Crystal, Space group, Functional, Result, experimental value
trigonal As2GaGe2LiSi5, "P3m1, No. 156", HSE06, computed minimum direct energy gap 0.11 eV, -
orthorhombic F2MgO2Sn, "Pmma, No. 51", HSE06, computed minimum direct energy gap 3.47 eV, -
monoclinic BaO7P2Pd, "C2/c, No. 15", HSE06, computed minimum direct energy gap 3.81 eV; computed band gap including spin-orbit coupling 3.76 eV, -
orthorhombic Ga2LaN3, "Cmc2_1, No. 36", r2SCAN, computed minimum direct energy gap 2.30 eV, -
stannite Ag2S4SnZn, -, HSE06, computed minimum direct energy gap 1.34 eV, -
tetragonal F4LiLu, "P-42c, No. 112", HSE06, computed minimum direct energy gap 9.66 eV, "F4LiLu (scheelite, I41/a): band gap = 10.4 eV (single crystal)"
Si(SO4)2, P-3, HSE06, computed minimum direct energy gap 7.76 eV, -
scheelite O4SrW, -, HSE06, computed minimum direct energy gap 6.07 eV; computed band gap including spin-orbit coupling 6.03 eV, -